First-principles data

1. α-cristobalite SiO2(101) with 4.9 single silanols per nm², band of the Si-O stretch of OH bonded to Si (mixed with the motion of the slab's own bonds; the higher in wavenumber of 2 such; 2 modes per cell) at the reacting site after the step O-HfCl3* + H2O → O-HfCl2(OH)* + HCl (earlier: HfCl4 binds at O-H and loses Cl as HCl), 1.6 nm² cell: rev-vdW-DF2 (remark: such values missed their lab check in r2SCAN+rVV10; the product may have lower forms) mean harmonic wavenumber weighted by IR intensity 966 cm⁻¹